First-principles data

crystal	space group	case	functional	result
Cs2SnBr4I2	No. 139	at the lattice parameters of Cs2SnCl4I2	PET-MAD-S 1.6+D3(BJ) (machine-learned potential)	bulk modulus B 23 GPa
Ga2B6N5P3	No. 156	-	PBEsol	atomic volume 9.4 Å3/atom